compound; symmetry; system; method; remark; surface energy σ [J/m2]
rhombohedral Ge₂STe(112̄0) slab; R3m, No. 160; 4.0 Å thick layer; LDA; -; 0.38
trigonal RuCo(101̄0) slab; P3̄m1, No. 164; 4.6 Å thick layer; GGA-PBEsol; doubtful: it includes the strain energy of another functional's geometry; 2.97
CdP2; Pna21; (010) surface, 8.2 Å film; PET-MAD-S 1.6 (machine-learned potential); -; 0.80
zincblende cadmium monosulfide(1 1 0) slab; -; 18.7 Å thick layer; PBE+D3; doubtful: it includes the strain energy of another functional's geometry; 0.57
monoclinic RhCo(1 0 0) slab; C2/m, No. 12; 4.2 Å thick layer; GGA-PBEsol; -; 2.30
ZrTiSi2; Pmc21; (010) surface, 15.5 Å film; optB88-vdW; doubtful: it includes the strain energy of another functional's geometry; 2.40
AlN; Fm-3m; (110) surface, 7.2 Å film; GGA-PBEsol; -; 3.53
rhombohedral Si₃C(112̄0) slab; R3m, No. 160; 8.2 Å thick layer; r²SCAN; -; 1.03